GeV2S5 (P21/m) by r2SCAN+rVV10 => theoretical bandgap energy 0.20 eV